crystal & space group & case & theory & remark & result \\
\hline
1:6 reaction of gaseous TiF$_{4}$ and SiH$_{3}$Cl yielding one formula unit of solid TiSi$_{2}$ plus SiF$_{4}$(g), 3 SiH$_{2}$Cl$_{2}$(g) and 6 H$_{2}$(g) & - & - & optB88-vdW//rev-vdW-DF2 & this method missed its lab check, putting depositions too far uphill & reaction energy without zero-point or thermal corrections -1.28 eV; free energy change of the reaction at 200 °C, 1 bar of each gas -2.56 eV; free energy change of the reaction at 300 °C, 1 bar of each gas -2.80 eV; free energy change of the reaction at 400 °C, 1 bar of each gas -3.05 eV \\
the reactant complex of the gas-phase protolysis Co(Me-amd)2 + N2H4 → Co(Me-amd)(NH2NH) + HMe-amd & - & quartet; HMe-amd: N,N'-dimethylacetamidine, Me-amd: N,N'-dimethylacetamidinate & ωB97X-D3(BJ) & - & entropy relative to the separated reactants at 298 K and 1 bar -149.6 J/(mol K); net Hirshfeld charge on the first reactant moiety -0.18 e; spin density summed over the first reactant's atoms 2.95 \\
lone Ta adatom at a square-microfaceted A step on Pt(111) & - & - & r²SCAN+rVV10 & the adatom is metastable, as it's lower once it enters or rearranges the surface; the slab's magnetism may be an artefact & energy at the lower step edge relative to the terrace -1.757 eV \\
a-Al$_{2}$O$_{3}$ surface at a coverage of 7.2 F nm⁻² & - & etch step *AlF + *O + HF(g) + HF(g) → *AlF-F + *O-H + HF(g) (HF splitting its H-F bond over AlF and O, with a second HF as the proton's relay), at a site with one Al, initially bonded to F at 1.78 Å and to O at 1.80, 1.88, 1.88 and 1.88 Å, 1.11 nm² cell & RPBE//r²SCAN+rVV10 & not checked against measurements; one patch of a glass that a learned potential made; one site of one small amorphous model; other bonds change too; the surface is metastable, as it has a lower form & rxn energy (sep. reactants → sep. products, best site found) -1.26 eV \\
Co & P63/mmc & cleavage through a sheet of Ca on Co sites in the (0001) plane, 4.78 Ca per nm² or 1 per 4 primitive cells of the plane, neutral cell, cut between atomic planes 1.98 Å apart & DFT (PBEsol) & - & decohesion stress at 0.25 Å opening without atomic relaxation 21.5 GPa; decohesion stress at 0.45 Å opening without atomic relaxation 27.6 GPa; decohesion stress at 0.57 Å opening without atomic relaxation 28.4 GPa; decohesion stress at 0.65 Å opening without atomic relaxation 28.1 GPa; decohesion stress at 0.9 Å opening without atomic relaxation 24.9 GPa; decohesion stress at 1.4 Å opening without atomic relaxation 15.8 GPa \\
initially clean W(110) with 10.6 O atoms added per nm² & - & recoil ejection of W from the surface, outward normal kick of 17.97 eV, W site with 10 W-W and 3 W-O bonds to the surface, 1.16 Å down from the uppermost atom, 0.85 nm² surface cell at 0 K, one trajectory & r²SCAN molecular dynamics & - & sphere-integrated magnetic moment on the W after 13.65 fs 0.00 μB; sphere-integrated magnetic moment on the W after 25.17 fs 0.78 μB; sphere-integrated magnetic moment on the W after 39.76 fs 1.17 μB; sphere-integrated magnetic moment on the W after 52.59 fs 0.40 μB; sphere-integrated magnetic moment on the W after 69.16 fs 1.39 μB; sphere-integrated magnetic moment on the W after 86.98 fs 2.97 μB \\
wurtzite GaN & - & Os substituting for Ga, charge state +3, S = 1, approximately C_3v symmetry & DD-PBE0 on HSE06 geometries & - & total gallium spin population 0.18 electrons; total nitrogen spin population 0.74 electrons; total osmium spin population 1.08 electrons \\
gas-phase electron-impact dissociative ionization CrOCl$_{4}$ + e⁻ → O⁺ + CrCl$_{4}$ + 2e⁻ & - & - & CCSD(T)//ωB97X-D3(BJ) & not checked against measurements; some of this molecule's thresholds have a large triples correction & thermodynamic threshold (T = 0 K) 15.84 eV \\
vacancy on an N site with S incorporated, near the interface of SiO$_{2}$ on Si$_{3}$N$_{4}$ & - & 1.1 Å from interface 1 on the amorphous SiO$_{2}$ side & HISS & one site in one model; the defect moves or rebonds away from this site; its rebonding leaves an atom further out short of a bond; not checked against measurements & energy released on binding a free S atom, with the defect in charge state +1 both before and after 3.02 eV; energy released on binding a free S atom, with the defect in charge state 0 both before and after 2.28 eV; energy released on binding a free S atom, with the defect in charge state -1 both before and after 2.61 eV; dissociation energy for release of a free S atom, E$_{F}$ = E$_{VBM}$ of a-Si$_{3}$N$_{4}$ 3.02 eV; binding energy of S relative to a free S atom (positive if bound), Fermi level at midgap of amorphous Si$_{3}$N$_{4}$ 2.86 eV; detachment energy of sulfur as a free atom when the Fermi level lies at the conduction band edge of amorphous Si$_{3}$N$_{4}$ 2.61 eV \\
clean Ir(111) & - & C atom (in C8H20N2Si; bonded to 3 H and C; one of 4 alike) of reacted SiH2(NEt2)2 (split into C8H20N2Si (on Ir) and 2 × H (on Ir)), coverage = 0.63/nm2 & r²SCAN+rVV10 & other products may be lower & C–H bond length 1.09 angstrom; bonded C–C distance 1.52 angstrom; Δz above the uppermost heavy atom of the adsorbate-free surface 4.4 angstrom \\
TS4 for the aqueous cleavage of the Si-N bond in the Si(NHSiH$_{3}$)$_{3}$-NH$_{2}$ cluster model of silicon nitride by NH$_{2}$O⁻ & - & 3 further explicit waters, etchant at 1 mol/L, associative path; at this point: Si-N breaks & ωB97M-V/SMD//B3LYP-D4 & - & Wiberg bond index (WBI) for the Si-N bond to the departing group 0.15 \\
antipolar orthorhombic (Pbca) HfO2 with N on 1.56% of the anion sites and H on 1.56% of the anion sites & - & Hf$_{32}$O$_{62}$NH periodic cell, no epitaxial constraint, relaxed lattice & r2SCAN meta-GGA & not checked against measurements & shortest pseudocubic lattice parameter 5.006 angstrom; intermediate pseudo-cubic cell parameter 5.070 angstrom; length of the longest pseudocubic cell edge 5.227 angstrom \\
amorphous In-Ga-Zn oxide (In:Ga:Zn = 1:3:2) & - & O atom (bonded to 2 Ga and 1 Zn; to 2 Ga and 2 Zn without the defect; 2.15 Å from the defect) at an O vacancy holding one H (charge +1; as H on metal; the missing O was bonded to 2 Ga and 2 Zn; nearest metals Zn at 1.7 Å, Ga at 1.9 Å, Ga at 2.3 Å, Zn at 2.4 Å and Ga at 3.4 Å) & HSE06 on r²SCAN geometries & such values missed their lab check; a learned potential made the glass & C_Q (e²qQ/h) of ¹⁷O 5.85 MHz \\
(110) face of InP with no preadsorbed species & - & etch step HF(g) → F (on 1 In) + H (on 1 P) (HF splitting its H-F bond, starting over In and P), simulation cell of 1.47 nm² & rev-vdW-DF2//r²SCAN+rVV10 & not checked against measurements & adsorption energy ΔE$_{ads}$ of the unreacted species (more negative = more strongly bound) -0.58 eV; E$_{rxn}$ (product minus isolated reactants) -0.67 eV; ΔE of the same dissociation, separated reactants to lowest-energy product found, bonding not necessarily as in the equation -0.81 eV \\
the gas-phase addition RuOF4 + HI → Ru(OH)F4I & - & - & transition-state theory with Eckart tunneling on PW6B95-D3(BJ)//ωB97X-D3(BJ) & not checked against measurements; spin-contaminated; needs a change of spin, so may be far slower; may be far slower at low pressure; a path in another spin may be far faster & log10 k (k in cm³ molecule⁻¹ s⁻¹, 100 °C, singlet path, high-pressure limit) -28.8; log10 k (k in cm³ molecule⁻¹ s⁻¹, 200 °C, singlet path, high-pressure limit) -25.6; log10 k (k in cm³ molecule⁻¹ s⁻¹, 300 °C, singlet path, high-pressure limit) -23.4; log10 k (k in cm³ molecule⁻¹ s⁻¹, 400 °C, singlet path, high-pressure limit) -21.8 \\
monoclinic HfO$_{2}$ & P2$_{1}$/c & pair made of Sr substituting for Hf and W substituting for Hf, charge -2, spin 1, about C1 symmetry, nucleus: Sr with 7 O at 2.27 to 2.47 Å, part of the defect, 3.34 Å from the atom with the most spin & r²SCAN on HSE06 geometries & the isotropic part lacks core polarization & isotropic ⁸⁷Sr hyperfine coupling constant -1.07 MHz; axial hyperfine constant b(⁸⁷Sr) (with A∥ = a + 2b) -0.13 MHz \\
gaseous Si(allyl)(OMe)3 & - & name: (allyl)trimethoxysilane & B2GP-PLYP-D3(BJ)//ωB97X-D3(BJ) & not checked against measurements & adiabatic ionization potential 8.25 eV \\
B1 MgO & - & pair made of B substituting for Mg and Ti substituting for Mg, charge 0, spin 3/2, about C1 symmetry, nucleus: O with 1 B at 1.51 Å, 4 Mg at 2.03 to 2.43 Å and 1 Ti at 2.26 Å, 2.26 Å from the atom with the most spin & HSE06 hybrid DFT & a state with opposed spins is lower; the ground state is unsure & ¹⁷O hyperfine coupling (A$_{xx}$ + A$_{yy}$ + A$_{zz}$)/3 -21.7 MHz; anisotropic ¹⁷O hyperfine coupling constant b (A∥ = a + 2b) -2.23 MHz; nuclear quadrupole coupling constant of ¹⁷O -4.18 MHz; η$_{EFG}$ 0.08; Voronoi spin population of the atom 0.094 electrons; l = 0 projected spin population in the atom's PAW sphere 0.006 electrons \\
zinc-blende GaAs & F-43m & Ag on Ga's site, net spin 1 μB at charge -1 and 0 μB at charge -2 & r2SCAN meta-GGA & such energies were too low in their lab check & vertical emission energy for recombination of a conduction band electron with the defect in charge state -1 0.39 eV; vertical photoionization energy for electron emission from charge state -2 0.55 eV; vertical emission energy for radiative capture of a hole by the defect in charge state -2 0.40 eV; E$_{opt}$ (vertical), hole photoionization to the valence band from charge -1 0.56 eV \\
diamond cubic Si & - & pair made of Se at a substitutional site and Sn at a substitutional site, energetically preferred configuration in each charge state & DD-r²SCAN & - & lowest eigenvalue of the elastic dipole tensor in charge state +2, with the Fermi level at the VBM (positive for lattice expansion) 9.8 eV; intermediate principal value of the elastic dipole tensor (positive = expansive) for charge state +2, Fermi level at the VBM 10.7 eV; most positive principal value of the elastic dipole tensor for charge state +2, Fermi level pinned at the VBM (positive for an expansive defect) 10.7 eV \\
Ga3≡N• dangling bond near the Si$_{3}$N$_{4}$/GaN(1-100) interface & - & d$_{int}$ = 0.8 Å (in GaN, from interface #1) & HSE06 hybrid DFT & one site in one model; the carrier is trapped on other atoms nearby; this method failed its lab check on Si and SiC & defect transition level (+1/0) above E$_{V}$ of GaN 0.97 eV; E$_{c}$ − E(+1/0), GaN 2.24 eV; E(+1/0) − E$_{V}$, with E$_{V}$ of amorphous Si$_{3}$N$_{4}$ 0.29 eV; trap level (+1/0) below E$_{C}$ of a-Si$_{3}$N$_{4}$ 4.15 eV; defect transition level (0/-1) above E$_{V}$ of GaN 1.60 eV; E$_{c}$ − E(0/-1), GaN 1.61 eV \\
gas-phase ion-pair formation e⁻ + Y(NH2)(OiPr)2 → Y(OiPr)2⁺ + NH2⁻ + e⁻ & - & - & PBE0-D3(BJ)//ωB97X-D3(BJ) & not checked against measurements & thermodynamic threshold (T = 0 K) 8.64 eV \\
Al$_{2}$O$_{3}$ on (001)-oriented Ge & - & added N atom (bonded to 3 Ge at 1.89 to 2.00 Å; 1.1 Å into the Ge from the interface) at a Ge dangling bond (backed by three Ge) with N in place of the Ge (charge -1; spin moment 1 μB; 1.1 Å into the Ge from the interface) in a stack & HSE06 hybrid DFT & one small model of the interface & q$_{IAO}$(N) in the ground state -0.84 e \\
Cu substituting for Ti at the Σ13 (510)[001] symmetric tilt grain boundary in rock-salt TiN & - & one segregated atom for every 0.91 nm² of boundary & RPBE & not checked against measurements & change in Griffith work of interfacial separation per solute atom (Rice-Wang, negative if embrittling), solute kept at the site where cleavage finds it 0.27 eV \\